Within HSE06 ΔSCF on r2SCAN+rVV10 geometries, a surface O atom (bonded to H and Si, and to Hf of the adsorbate; level with the adsorbate-free surface's top heavy atom) beside the adsorbed product of the step O-Hf(NEt2)3* + NH3 → O-Hf(NH2)(NEt2)2* + HNEt2 (earlier: Hf(NEt2)4 binds at O-H and loses NEt2 as HNEt2) on α-cristobalite SiO2(101) with 4.9 single silanols per nm² (coverage 0.61 per nm²) (remark: its lab check passed, but had no case like this; the product may have lower forms) is found to have an E_B(O 1s) (adsorbate-free surface E_vac = 0, calibrated to one experimental line) of 538.87 eV and an O 1s binding energy shift relative to the substrate peak of 0.92 eV.